Formula; Symmetry; Case; Method; Result
chalcopyrite magnesium germanium diphosphide; -; anion: P; optB86b-vdW; energy of hydrolysis to PH3 -1.88 eV per H₂O
CaBiVO5; Pbca; -; r2SCAN+U; net magnetic moment 0.00 μB per atom
tetragonal Al2GeSe(1 0 2) surface; I-42d; -; r²SCAN; surface energy 0.78 J/m²
orthorhombic NiPd2Te2; Ibam; -; r2SCAN+rVV10; "elongation of the equilibrium shape 1.09; flatness of the equilibrium shape 1.83; share of the equilibrium shape on its main form of face 43 %; mean surface energy of the equilibrium shape 0.682 J/m²; formation energy of a 5 nm particle -0.203 eV per atom; sphericity of the equilibrium shape 0.86"